HfTa₃O₈ (I4/mmm)
functional: r2SCAN
volume: 10.4 Å³ per atom